Computed values

Compound, Theory, Result
Ccce AuSn4(110) on R-3m KPrTe2(10-14), r2SCAN+rVV10, minimum atom–atom distance between film and substrate 2.88 Å; interface dipole 0.696 eV
P-6m2 NbN(10-12) deposited on Fm-3m NiO(100), r2SCAN+rVV10, minimum atom–atom distance between film and substrate 2.03 Å; interface dipole 0.0167 eV
Fm-3m Ag(111) on R-3c AlF3(01-12), r2SCAN+rVV10, minimum atom–atom distance between film and substrate 2.56 Å; interface dipole -0.127 eV
P42/nmc HfO2(001) on Fd-3m MgAl2O4(100), r2SCAN+rVV10, minimum atom–atom distance between film and substrate 1.80 Å
Fm-3m Pt(100) deposited on I-42d CuBS₂(110), r2SCAN+rVV10, minimum atom–atom distance between film and substrate 2.07 Å; interface dipole 0.928 eV
Fm-3m CoSi₂(111) deposited on Pm-3m Na₃OCl(100), r2SCAN+rVV10, minimum atom–atom distance between film and substrate 1.70 Å; interface dipole 2.73 eV
Fm-3m Ir(100) deposited on Fm-3m CaS(100), r2SCAN+rVV10, minimum atom–atom distance between film and substrate 2.46 Å; interface dipole 2.73 eV
Fm-3m HfN(100) deposited on I-42d CuBSe₂(101), r2SCAN+rVV10, minimum atom–atom distance between film and substrate 2.02 Å; interface dipole -1.75 eV